First-principles data

When TlNbCl6 (C2/c) is calculated with r2SCAN + spin-orbit coupling, the spin splitting of the valence band is 0.00 meV, the valence-band spin-splitting coefficient α is 0.00 eV Å, the spin-orbit-induced spin splitting in the conduction band is 0.00 meV and the CB spin-splitting coefficient α is 0.00 eV Å.

We ran r2SCAN + spin-orbit coupling on Li2SrGeO4 (P3121) and found that its spin splitting of the valence band is 12 meV, its valence-band spin-splitting coefficient α is 0.07 eV Å and its spin-orbit-induced spin splitting in the conduction band is 0.00 meV.

We ran r2SCAN + spin-orbit coupling on C3H5N5O6 (P-1) and found that its spin splitting of the valence band is 0.00 meV, its valence-band spin-splitting coefficient α is 0.00 eV Å, its spin-orbit-induced spin splitting in the conduction band is 0.00 meV and its CB spin-splitting coefficient α is 0.00 eV Å.

We ran r2SCAN + spin-orbit coupling on K2Mo3As4O20 (C2/c) and found that its spin splitting of the valence band is 0.00 meV, its valence-band spin-splitting coefficient α is 0.00 eV Å, its spin-orbit-induced spin splitting in the conduction band is 0.00 meV and its CB spin-splitting coefficient α is 0.00 eV Å.

We ran r2SCAN + spin-orbit coupling on Ba5Ge2Br2 (Cmce) and found that its spin splitting of the valence band is 0.00 meV, its valence-band spin-splitting coefficient α is 0.00 eV Å, its spin-orbit-induced spin splitting in the conduction band is 0.00 meV and its CB spin-splitting coefficient α is 0.00 eV Å.

When C11H7N (P21) is calculated with r2SCAN + spin-orbit coupling, the spin splitting of the valence band is 0.00 meV and the spin-orbit-induced spin splitting in the conduction band is 0.00 meV.

We ran r2SCAN + spin-orbit coupling on K2Bi2SnS6 (C2/m) and found that its spin splitting of the valence band is 0.00 meV, its valence-band spin-splitting coefficient α is 0.00 eV Å, its spin-orbit-induced spin splitting in the conduction band is 0.00 meV and its CB spin-splitting coefficient α is 0.00 eV Å.

We ran r2SCAN + spin-orbit coupling on C17H13ClN4O (P-1) and found that its spin splitting of the valence band is 0.00 meV, its valence-band spin-splitting coefficient α is 0.00 eV Å, its spin-orbit-induced spin splitting in the conduction band is 0.00 meV and its CB spin-splitting coefficient α is 0.00 eV Å.